DFT results

1. SnSi₅C₆ [P3m1], uniaxial [0001] strain of +4.5%, laterally clamped: HSE06@PBE theoretical band gap 1.46 eV
2. ordered Cd₀.₅Hg₀.₅S [P3m1], biaxially strained by +2.4% in the (101̄0) plane: HSE06@PBE theoretical band gap 0.98 eV
3. ZrSn4S8Se2 [P3m1]: HSE06@PBE theoretical band gap 1.35 eV
4. ZnHg₂Te₃ [C2], -0.5% uniaxial strain parallel to [001]: PBE0@PBE theoretical band gap 1.43 eV